formula; symmetry; functional; static dielectric constant
FeTaO4; P21/c; r2SCAN+U, with HSE06's ε∞; 66
CsNbO2F2; Amm2; r2SCAN; 16